1. I41md TaP(001) on C2/c SrSiO3(11-1): r2SCAN+rVV10 with HSE06 band edges (remark: this method failed a lab check: a barrier's change between two metals on one substrate) n-type SBH 2.19 eV, p-type SBH 4.26 eV
2. silver(111)/monolayer bismuth telluride contact: r2SCAN+rVV10 with HSE06 band edges (remark: this method failed a lab check: a barrier's change between two contacts, against spectra) n-type SBH -0.968 eV, p-type SBH 1.406 eV
3. palladium(111)/monolayer bismuth oxybromide contact: r2SCAN+rVV10 with HSE06 band edges (remark: this method failed a lab check: a barrier's change between two contacts, against spectra) n-type SBH -0.291 eV
4. zirconium(0001)/monolayer bismuth selenide contact: r2SCAN+rVV10 with HSE06 band edges (remark: the sheet didn't stay whole; this method failed a lab check: a barrier's change between two contacts, against spectra) n-type SBH -0.662 eV
5. monoclinic Bi2In4S9(101) contacted by FeB-type zirconium monogermanide (001): r2SCAN+rVV10 with HSE06 band edges (remark: this method failed a lab check: a barrier's change between two metals on one substrate) n-type SBH 0.23 eV
6. molybdenum(110)/lithium gallate (100) (β-NaFeO2 type): r2SCAN+rVV10 with HSE06 band edges n-type SBH 1.21 eV
7. Au(111) on Si3N4(10−10) (α-silicon nitride structure): r2SCAN+rVV10 with HSE06 band edges n-type SBH 4.69 eV
8. β-PbF2(110) contacted by cubic nickel monoaluminide (110): r2SCAN+rVV10 with HSE06 band edges (remark: this method failed a lab check: a barrier's change between two metals on one substrate) n-type SBH 1.48 eV
9. Fd-3m HfW2(111) on R3m Sb2TeSe2(0001): r2SCAN+rVV10 with HSE06 band edges (remark: this method failed a lab check: a barrier's change between two metals on one substrate) n-type SBH 0.03 eV, p-type SBH 0.30 eV
10. erbium monosilicide on AlGaN2(10-10): r2SCAN with HSE06 band edges (remark: this method failed its lab check; 4f levels left out) n-type SBH 1.62 eV, p-type SBH 2.56 eV
11. YPb2 on Si(110): r2SCAN with HSE06 band edges (remark: this method failed its lab check) n-type SBH 0.55 eV, p-type SBH 0.57 eV
12. ruthenium(10-10)/monolayer bismuth selenide contact: r2SCAN+rVV10 with HSE06 band edges (remark: the sheet didn't stay whole; this method failed a lab check: a barrier's change between two contacts, against spectra) n-type SBH -0.566 eV
13. V3Rh on InAlAs2(001): r2SCAN with HSE06 band edges (remark: this method failed its lab check) n-type SBH 0.65 eV
14. niobium nitride on zinc sulfide (001): r2SCAN with HSE06 band edges (remark: this method failed a lab check: a barrier's change between two contacts on one III–V crystal; this method failed a lab check: a barrier's change between two nitrides or other such compounds on Si or Ge) n-type SBH 0.91 eV, p-type SBH 2.45 eV
15. I41md NbP(001) on Fm-3m PbTe(100): r2SCAN+rVV10 with HSE06 band edges (remark: this method failed a lab check: a barrier's change between two metals on one substrate) n-type SBH 0.00 eV
16. a-Al0.8Zn0.2O1.4–4H-SiC interface: r2SCAN with hybrid band edges (remark: a learned potential made the glass; this method failed a lab check: barrier for electrons) conduction band discontinuity (barrier for electrons) 0.283 eV